Calculated properties

MoRuN2 in P3m1, at a pressure of 20 GPa by r2SCAN → density of states within about 0.2 eV of the Fermi level 0.648 states/eV per atom
ordered Hf0.5Zr0.5N in P-6m2, biaxial ε_∥ = -2%, (0001) plane by rSCAN → density of states within about 0.2 eV of the Fermi level 0.271 states/eV per atom
TaSnSSe3, sheet by PBE → density of states within about 0.2 eV of the Fermi level 0.396 states/eV per atom
Cs2PtAuO6 in Fm-3m, at 15 GPa by r2SCAN → density of states within about 0.2 eV of the Fermi level 0.966 states/eV per atom
Ta2Te in P4/nmm by SCAN → density of states within about 0.2 eV of the Fermi level 0.709 states/eV per atom
1T'-TaTe2 by rev-vdW-DF2 → density of states within about 0.2 eV of the Fermi level 0.379 states/eV per atom
Li2Mg4CoAu in R-3m, under uniaxial strain of +2.4% in the [0001] direction by PBEsol → density of states within about 0.2 eV of the Fermi level 0.531 states/eV per atom, energy relative to the unstrained cell 3.050 meV/atom, uniaxial stress, positive in tension 2.480 GPa
CdGePAs in R3m, under uniaxial strain of -2% in the [0001] direction by r2SCAN → density of states within about 0.2 eV of the Fermi level 0.301 states/eV per atom
TaReMo2P4 in Pmm2 by PBE → density of states within about 0.2 eV of the Fermi level 0.376 states/eV per atom
ZrWSiN in R3m, at a pressure of 10 GPa by LDA → density of states within about 0.2 eV of the Fermi level 0.583 states/eV per atom, mean Fermi velocity 3.761 10⁵ m/s
Si2CGe in R3m, biaxial ε_∥ = +1.5%, (0001) plane by PBEsol → density of states within about 0.2 eV of the Fermi level 0.090 states/eV per atom, energy relative to the unstrained cell 4.547 meV/atom, mean in-plane stress, positive in tension 2.938 GPa
AgCu2Sn in Pm, under uniaxial strain of +3.6% in the [001] direction by r2SCAN → density of states within about 0.2 eV of the Fermi level 0.223 states/eV per atom, uniaxial stress, positive in tension 1.832 GPa
MgZrAs2 in R-3m by PBE → density of states within about 0.2 eV of the Fermi level 0.205 states/eV per atom, mean Fermi velocity 5.660 10⁵ m/s
RhCo3Pt in R3m, +1.6% biaxial strain in the (0001) plane by r2SCAN+rVV10 → density of states within about 0.2 eV of the Fermi level 0.926 states/eV per atom, spin polarisation near the Fermi level -57.84 %, largest spin moment on one atom 2.067 μB
WTaTe4, 2D slab, isotropic in-plane strain of +0.75% by PBE → density of states within about 0.2 eV of the Fermi level 0.331 states/eV per atom, mean in-plane stress, positive in tension 0.811 N/m
Sc3PbC in Pm-3m, biaxial ε_∥ = +1.5%, (001) plane by optB88-vdW → density of states within about 0.2 eV of the Fermi level 0.548 states/eV per atom
RuFeGa2 in P4/mmm, at a pressure of 6 GPa by PW91 → density of states within about 0.2 eV of the Fermi level 0.990 states/eV per atom, mean Fermi velocity 3.128 10⁵ m/s, spin polarisation near the Fermi level -55.99 %, largest spin moment on one atom 0.999 μB
Ga2NP in P-6m2 by RPBE (remark: doubtful) → density of states within about 0.2 eV of the Fermi level 0.057 states/eV per atom
SrTiNi2Sb2 in R3m by PBEsol → density of states within about 0.2 eV of the Fermi level 0.286 states/eV per atom
ordered Sn0.5Ge0.5 in Fmmm, shear strain of +3.6% between the [100] and [010] directions by r2SCAN → density of states within about 0.2 eV of the Fermi level 0.351 states/eV per atom, mean Fermi velocity 9.335 10⁵ m/s, energy relative to the unstrained cell 2.592 meV/atom, shear stress 1.124 GPa
Cd2PtZn in P4/mmm, -2.4% biaxial strain in the (001) plane by PBEsol → density of states within about 0.2 eV of the Fermi level 0.345 states/eV per atom, mean Fermi velocity 9.606 10⁵ m/s, mean in-plane stress, positive in tension -2.723 GPa
cubic VC, biaxial ε_∥ = +0.8%, (001) plane by PBE → density of states within about 0.2 eV of the Fermi level 0.585 states/eV per atom, mean Fermi velocity 4.528 10⁵ m/s, energy relative to the unstrained cell 2.622 meV/atom, mean in-plane stress, positive in tension 5.450 GPa
ordered Co2Hf0.5Zr0.5Si2 in Cmmm, at a pressure of 5 GPa by PW91 → density of states within about 0.2 eV of the Fermi level 0.512 states/eV per atom
BiSbTe4 in P-6m2 by rev-vdW-DF2 → density of states within about 0.2 eV of the Fermi level 0.839 states/eV per atom
TiCr2Ga6 in C222, at the lattice parameters of TiCr2Si6 by PBE → density of states within about 0.2 eV of the Fermi level 0.725 states/eV per atom
Hf4MoN5 in R-3m by PBE → density of states within about 0.2 eV of the Fermi level 0.412 states/eV per atom
ZrPtAs2Br2 in Pm by r2SCAN+rVV10 → density of states within about 0.2 eV of the Fermi level 0.213 states/eV per atom
HfTaMo2 in P4/mmm by PBEsol → density of states within about 0.2 eV of the Fermi level 1.143 states/eV per atom, mean Fermi velocity 4.885 10⁵ m/s, Drude plasma energy (mean over directions) 7.723 eV, Drude plasma energy (in the basal plane) 7.768 eV, Drude plasma energy (along c) 7.634 eV, resistivity times mean free path, ρλ (mean over directions) 5.188 10⁻¹⁶ Ω m²
Ba2RuSnO6 in P4/mmm by LDA → density of states within about 0.2 eV of the Fermi level 0.451 states/eV per atom
CoB in Pnma, +2% uniaxial strain along [100] by LDA (remark: doubtful) → density of states within about 0.2 eV of the Fermi level 0.227 states/eV per atom
VSnSe4, sheet by LDA → density of states within about 0.2 eV of the Fermi level 0.367 states/eV per atom
Pt3TeSe5 in P31m by rSCAN → density of states within about 0.2 eV of the Fermi level 0.241 states/eV per atom